Simulation summary

cadmium oxide (CdO) (space group #156), hole carriers
functional: HSE06+SOC
maximum power factor divided by relaxation time at 300 K: 9.1 ×10¹⁰ W/(m K² s)
maximum power factor divided by relaxation time at 600 K: 28 ×10¹⁰ W/(m K² s)
maximum power factor divided by relaxation time at 900 K: 47 ×10¹⁰ W/(m K² s)

CdAg4Si2S7 (space group #9), hole carriers
functional: r²SCAN+SOC
maximum power factor divided by relaxation time at 900 K: 11 ×10¹⁰ W/(m K² s)

Sr-Mg-Bi compound Sr2MgBi2 (space group #36), electron transport
functional: r²SCAN+SOC
remark: The undoped crystal's own electrons and holes change the coefficient by 10 μV/K or more up to 10¹⁸ per cm³ at 600 K and up to 10¹⁹ at 900 K, and the second set's often at heavier doping and lower temperature too. Those values hang on the gap, and on giving electrons and holes the same relaxation time. r2SCAN usually makes a gap too narrow. HSE06 gives these bands a gap of 0.47 eV
highest power factor normalised by the relaxation time at 600 K with a Seebeck coefficient of magnitude no less than 100 microvolts per K: 11 ×10¹⁰ W/(m K² s)

Ge2As2Te5 (space group P-3m1), electrons
functional: HSE06+SOC
maximum power factor divided by relaxation time at 300 K: 36 ×10¹⁰ W/(m K² s)
maximum power factor divided by relaxation time at 600 K: 110 ×10¹⁰ W/(m K² s)
maximum power factor divided by relaxation time at 900 K: 180 ×10¹⁰ W/(m K² s)

Li-Pb compound Li8Pb3 (space group #166), hole carriers
functional: HSE06+SOC
maximum power factor divided by relaxation time at 300 K: 0.21 ×10¹⁰ W/(m K² s)
maximum power factor divided by relaxation time at 600 K: 0.40 ×10¹⁰ W/(m K² s)

In4CdP4Se (space group #160), hole carriers
functional: HSE06+SOC
maximum power factor divided by relaxation time at 900 K: 35 ×10¹⁰ W/(m K² s)

CaBi2Se4 (calcium bismuth selenide) (space group #166), hole carriers
functional: r²SCAN+SOC
remark: The undoped crystal's own electrons and holes change the coefficient by 10 μV/K or more up to 10¹⁸ per cm³ at 600 K and up to 10¹⁹ at 900 K, and the second set's often at heavier doping and lower temperature too. Those values, of which some even have their sign reversed, hang on the gap, and on giving electrons and holes the same relaxation time. r2SCAN usually makes a gap too narrow. HSE06 gives these bands a gap of 0.58 eV
highest power factor normalised by the relaxation time at 900 K with a Seebeck coefficient of magnitude no less than 100 microvolts per K: 11 ×10¹⁰ W/(m K² s)

Ba5TeSe4 (space group Immm), holes
functional: r²SCAN+SOC
highest power factor normalised by the relaxation time at 300 K with a Seebeck coefficient of magnitude no less than 100 microvolts per K: 8.1 ×10¹⁰ W/(m K² s)

AlCs3Ge2O7 (space group #15), hole carriers
functional: HSE06+SOC
remark: The holes are so heavy that they may hop rather than move in bands, which the calculation assumes
maximum power factor divided by relaxation time at 600 K: 4.0 ×10¹⁰ W/(m K² s)
maximum power factor divided by relaxation time at 900 K: 3.9 ×10¹⁰ W/(m K² s)

olivine-type Mg2SiS4 (space group Pnma), electrons
functional: HSE06+SOC
maximum power factor divided by relaxation time at 300 K: 6.0 ×10¹⁰ W/(m K² s)

Bi4SiSe7 (space group #164), electron transport
functional: HSE06+SOC
highest power factor normalised by the relaxation time at 900 K with a Seebeck coefficient of magnitude no less than 100 microvolts per K: 10 ×10¹⁰ W/(m K² s)

LuYO4 (space group #8), electron transport
functional: HSE06+SOC
maximum power factor divided by relaxation time at 300 K: 29 ×10¹⁰ W/(m K² s)
maximum power factor divided by relaxation time at 600 K: 54 ×10¹⁰ W/(m K² s)
maximum power factor divided by relaxation time at 900 K: 66 ×10¹⁰ W/(m K² s)

Ba2ZrSnO6 (space group Fm-3m), electrons
functional: HSE06+SOC
highest power factor normalised by the relaxation time at 300 K with a Seebeck coefficient of magnitude no less than 100 microvolts per K: 8.2 ×10¹⁰ W/(m K² s)
highest power factor normalised by the relaxation time at 600 K with a Seebeck coefficient of magnitude no less than 100 microvolts per K: 28 ×10¹⁰ W/(m K² s)

InS (space group P63/mmc), electrons
functional: HSE06+SOC
maximum power factor divided by relaxation time at 300 K: 4.4 ×10¹⁰ W/(m K² s)
maximum power factor divided by relaxation time at 600 K: 16 ×10¹⁰ W/(m K² s)
maximum power factor divided by relaxation time at 900 K: 34 ×10¹⁰ W/(m K² s)

AlCu2BSe4 (space group #82), electron transport
functional: HSE06+SOC
highest power factor normalised by the relaxation time at 300 K with a Seebeck coefficient of magnitude no less than 100 microvolts per K: 4.9 ×10¹⁰ W/(m K² s)

In2AgSbTe2 (space group #119), hole carriers
functional: HSE06+SOC
highest power factor normalised by the relaxation time at 300 K with a Seebeck coefficient of magnitude no less than 100 microvolts per K: 4.8 ×10¹⁰ W/(m K² s)

Cs2PbN2O6Cl2 (space group #141), electron transport
functional: HSE06+SOC
maximum power factor divided by relaxation time at 300 K: 6.6 ×10¹⁰ W/(m K² s)
maximum power factor divided by relaxation time at 600 K: 12 ×10¹⁰ W/(m K² s)
maximum power factor divided by relaxation time at 900 K: 17 ×10¹⁰ W/(m K² s)

zinc sulfide (ZnS) (space group #156), electron transport
functional: r²SCAN+SOC
maximum power factor divided by relaxation time at 300 K: 1.8 ×10¹⁰ W/(m K² s)
maximum power factor divided by relaxation time at 600 K: 4.6 ×10¹⁰ W/(m K² s)
maximum power factor divided by relaxation time at 900 K: 7.9 ×10¹⁰ W/(m K² s)

Ca2(C2O4)Cl2·2H2O (space group #12), hole carriers
functional: HSE06+SOC
maximum power factor divided by relaxation time at 300 K: 18 ×10¹⁰ W/(m K² s)
maximum power factor divided by relaxation time at 600 K: 19 ×10¹⁰ W/(m K² s)
maximum power factor divided by relaxation time at 900 K: 18 ×10¹⁰ W/(m K² s)

antimony telluride (Sb2Te3) (space group #164), electron transport
functional: HSE06+SOC
maximum power factor divided by relaxation time at 900 K: 92 ×10¹⁰ W/(m K² s)

hafnium pyrovanadate (HfV2O7) (space group #205), hole carriers
functional: r²SCAN+SOC
remark: The holes are so heavy that they may hop rather than move in bands, which the calculation assumes
maximum power factor divided by relaxation time at 600 K: 15 ×10¹⁰ W/(m K² s)

SmCuO2 (samarium copper oxide) (space group #166), hole carriers
functional: HSE06 hybrid DFT
maximum power factor divided by relaxation time at 300 K: 31 ×10¹⁰ W/(m K² s)
maximum power factor divided by relaxation time at 600 K: 57 ×10¹⁰ W/(m K² s)
maximum power factor divided by relaxation time at 900 K: 70 ×10¹⁰ W/(m K² s)

Na2B12H12 (space group P21/c), holes
functional: r²SCAN+SOC
remark: The holes are so heavy that they may hop rather than move in bands, which the calculation assumes
maximum power factor divided by relaxation time at 300 K: 14 ×10¹⁰ W/(m K² s)
maximum power factor divided by relaxation time at 600 K: 13 ×10¹⁰ W/(m K² s)
maximum power factor divided by relaxation time at 900 K: 12 ×10¹⁰ W/(m K² s)

rubidium disilicate (Rb2Si2O5) (space group #15), hole carriers
functional: HSE06+SOC
remark: The holes are so heavy that they may hop rather than move in bands, which the calculation assumes
maximum power factor divided by relaxation time at 300 K: 5.2 ×10¹⁰ W/(m K² s)
maximum power factor divided by relaxation time at 600 K: 4.5 ×10¹⁰ W/(m K² s)
maximum power factor divided by relaxation time at 900 K: 4.7 ×10¹⁰ W/(m K² s)